First-principles data

Calculations on P interstitial migration in Ge (diamond-cubic, +1 charge state) with RPA+ on r²SCAN's orbitals yield a three-dimensional diffusion barrier of 0.34 eV.
With RPA+ on r²SCAN's orbitals, we obtain for Al interstitial migration in MoS<sub>2</sub> (bulk 2H, +1 charge state) (remark: r2SCAN's gap at that k-point is only 0.43 eV in one structure, and the RPA is unsure at small gaps; this method missed its lab check) a diffusion barrier in the (0 0 1) plane of 1.32 eV.
Calculations on Pt interstitial migration in Al<sub>2</sub>O<sub>3</sub> (space group No. 12) (θ-phase, +2 charge state) with r2SCAN meta-GGA yield a migration energy along [0 1 0] of 1.11 eV, an E<sub>m</sub> in the (2 0 -1) plane (upper bound) of 2.58 eV and an activation barrier for 3D migration (upper bound) of 2.64 eV.
With RPA+ on r²SCAN's orbitals, we obtain for Zn interstitial migration in AlN (wurtzite, neutral) (remark: this method missed its lab check) a diffusion barrier in the (0 0 1) plane of 0.47 eV.
With r2SCAN meta-GGA, we obtain for As interstitial migration in MgO (rock-salt, -1 charge state) (remark: this method missed its lab check) a three-dimensional diffusion barrier of 1.04 eV.
Calculations on F migration by the interstitial mechanism in SiC (space group P63mc) (4H, charge -1) with HSE06 hybrid DFT yield a migration energy in the (0 0 1) plane of 2.47 eV.
Calculations on Ti interstitial migration in ZnTe (zinc-blende, +1 charge state, unpaired electrons: 3) with HSE06 hybrid DFT (remark: this method missed its lab check) yield a three-dimensional diffusion barrier of 1.48 eV.
With HSE06 hybrid DFT, we obtain for K interstitial migration in ZrO<sub>2</sub> (space group No. 14) (monoclinic, +1 charge state) a migration energy along [0 1 0] of 2.04 eV.
With HSE06 on a learned potential's paths, we obtain for O vacancy hopping in orthorhombic SrHfO<sub>3</sub> (space group No. 62) (ion charge: -2, path: the easiest) a migration barrier of 0.65 eV.
With RPA+ on r²SCAN's orbitals, we obtain for the Ga–vacancy pair moving on the In sublattice in InP (zinc-blende, -3 charge state) (remark: this method missed its lab check) a three-dimensional diffusion barrier of 2.22 eV.
With r2SCAN meta-GGA, we obtain for the Se–vacancy pair moving on the As sublattice in GaAs (zinc-blende, +2 charge state) (remark: The guest and the vacancy have formal charges of one sign, so they may repel, and be kept together only by the definition; this method missed its lab check) a three-dimensional diffusion barrier of 2.29 eV.
Calculations on C migration by the interstitial mechanism in GaSb (zinc-blende, charge 0) with r2SCAN meta-GGA yield a three-dimensional diffusion barrier of 0.38 eV.